Q: What does r2SCAN+rVV10 give for the etch step (*Si)2(*SiCl)Si• + CF3I(g) → (*Si)2(*SiCl)SiI + CF3(g) (the dangling bond taking I from CF3I) on Si(100)-(2×1), with one Cl on each dimer atom (1.18 nm² cell)?
A: The new Si-I bond length in the product is 2.45 Å.